First-principles data

Crystal, Symmetry, System, Functional, Remark, Computed lowest direct bandgap [eV], experimental value
cubic LaAlO3, Pm-3m, +1.5% uniaxial strain along [110], GW (G₀W₀@PBE), -, 4.743, "unstrained LaAlO3 (perovskite, R-3c): band gap = 5.6 eV"
AlTaO₄, "P2/c, #13", -, RPBE, -, 3.944, -
ordered K₀.₅Li₀.₅NbO₃, "R3m, #160", -1.6% equibiaxial strain in (0001), DFT (PBE), -, 2.132, -
ordered In₀.₅Al₀.₅As₀.₅Sb₀.₅, "Pmm2, #25", -, HSE06 hybrid DFT, -, 0.759, -
Sb₂Se₂Te, "R-3m, #166", +1% equibiaxial strain in (0001), r2SCAN+rVV10, -, 0.272, -
tetragonal perovskite PbTiO₃, -, -, DFT (PBEsol), doubtful: it relaxed to a cell whose proportions differ from the given one's by over 8%, 2.271, -
ordered MgSe₀.₇₅Te₀.₂₅, "P3m1, #156", -, HSE06 hybrid DFT, -, 2.583, -
In₂GaYN₄, "Pm, #6", [001] axis strained uniaxially by -1%, GW (G₀W₀@PBE), -, 1.300, -
Pb₂SnSe₄, "Ama2, #40", -, AM05, -, 1.325, -
ZnSiN₂, "R-3m, #166", -1% equibiaxial strain in (0001), HSE06@PBE, -, 4.243, -
ordered Sc₀.₇₅In₀.₂₅N, "Cmmm, #65", -, r2SCAN0, -, 2.869, -
ZrC, P63mc, -, HSE06@PBE, -, 1.377, -